Calculated properties

Compound  Symmetry  System  experimental value  Method  Remark  Result
CSi3  Fmm2  -  -  DFT (r2SCAN)  -  theoretical band gap 0.00 eV
HfRu₂Ge₂  I4/mmm, no. 139  -  -  PBEsol+DMFT  -  largest lasting moment of a d shell in the paramagnet 0.039 μB; largest instantaneous moment of a d shell 1.440 μB; mass enhancement of the quasiparticles 1.077
zincblende aluminum arsenide  -  biaxially strained by +0.5% in the (111) plane  unstrained AlAs (zincblende, F-43m): a = 5.66 Å (291 K), density = 3.76 g/cm³ (calculated from lattice parameter)  DFT (r2SCAN)  -  lattice constant a 5.691 Å; density 3.672 g/cm³; mean distance to the nearest neighbour 2.459 Å; shortest distance from Al to its first shell of neighbours 2.459 Å; longest distance from Al to its first shell of neighbours 2.466 Å; strain normal to the (111) plane -0.237 %
RhGeO₄  Cmmm, no. 65  -  -  DFT-PBEsol  -  bulk modulus 246 GPa
Al2Ga3BP6  Pmm2  -  -  vdW-DF2  -  volume 20.2 Å³ per atom
ZrBaLi₂O₄  I4̄2m, no. 121  -  -  hybrid DFT (HSE06)  -  volume 14.1 Å³ per atom
TaZr  P4/nmm, no. 129  -  -  hybrid DFT (HSE06)  -  lowest optical phonon at the zone centre (negative if imaginary) 103.6 cm⁻¹
CuRh₂Hf  P4/mmm, no. 123  -  -  RPA@PBEsol  doubtful: it includes the strain energy of another functional's geometry  energy of formation -0.67 eV per atom
NbTi₃C₃N  Amm2, no. 38  -  -  DFT (r2SCAN)  -  lattice constant a 3.076 Å; lattice constant b 6.153 Å; lattice constant c 8.685 Å; density 5.790 g/cm³; mean distance to the nearest neighbour 2.159 Å
Li2MgZnN2  R3m  -  -  rMS-RPBEl  -  mean electron mass 0.17 electron masses
GaRu₅  Cmmm, no. 65  -  -  DFT-PBEsol  -  elastic Debye temperature 419.8 K
TaAs₂ (tantalum diarsenide)  P6₂22, no. 180  -  -  DFT (LDA)  -  density of states within about 0.4 eV of the Fermi level 0.513 states/eV per atom